MACE-MPA-0 (machine-learned potential) gives a neutral Al vacancy (next to 1 As and 3 Sb) in Al3AsSb2 (space group Cm) (30-atom cell, from the pure elements) a defect formation energy of 1.78 eV.
PBE+D3(BJ) gives Va_S⁰ (site 6 of 8) in trigonal TiMo2PtS8 (space group #156) (36-atom host supercell, chemical potentials taken from the elemental phases) a defect formation energy of 3.47 eV.
SevenNet-0 (machine-learned potential) predicts that H_i⁰ in hexagonal Sr4PtAu3As4 (space group #194) (24-atom host supercell, chemical potentials taken from the elemental phases) has a defect formation energy of -0.02 eV.
PBEsol gives a neutral Li-on-Ta antisite in ferroelectric LiTaO3 (space group R3c) (40-atom cell, from the pure elements) a defect formation energy of 13.74 eV.
LDA predicts that Ag_Na⁰ in monoclinic LiNaAg2O2 (space group #15) (24-atom host supercell, chemical potentials taken from the elemental phases) (remark: doubtful: it includes the strain energy of another functional's geometry) has a defect formation energy of 1.88 eV.
r2SCAN gives Va_Ni⁰ in gaspéite (nickel carbonate) (40-atom host supercell, chemical potentials taken from the elemental phases) (remark: doubtful: it includes the strain energy of another functional's geometry) a defect formation energy of 4.54 eV.
PBEsol predicts that a neutral Se-on-Sn antisite in SnGeSSe (space group R3m) (28-atom cell, from the pure elements) has a defect formation energy of 1.63 eV.
rev-vdW-DF2 gives Va_S⁰ (site 4 of 6) in monoclinic TaWMoS6 (space group #8) (27-atom host supercell, chemical potentials taken from the elemental phases) a defect formation energy of 3.28 eV.
PBEsol predicts that a neutral Ta vacancy (site 1 of 2) in Ta2Mo2AsP3 (space group Cm) (24-atom cell, from the pure elements) has a defect formation energy of 2.70 eV.
LDA predicts that a neutral Si-on-Ge antisite (next to 2 Ge and 2 Si) in Ge5Si (space group Imm2) (under -0.75% of biaxial strain in the (001) plane, 54-atom cell, Ge-rich) (remark: doubtful: it includes the strain energy of another functional's geometry) has a defect formation energy of -0.03 eV.
PBE gives Va_C⁰ (site 5 of 5) in rhombohedral SnSi4C5 (space group #160) (30-atom host supercell, chemical potentials taken from the elemental phases) a defect formation energy of 0.04 eV.
PBEsol predicts that Te_Pb⁰ (next to 2 Se and 4 Te) in monoclinic Pb2Sn4Se3Te3 (space group #10) (24-atom host supercell, chemical potentials taken from the elemental phases) has a defect formation energy of 1.42 eV.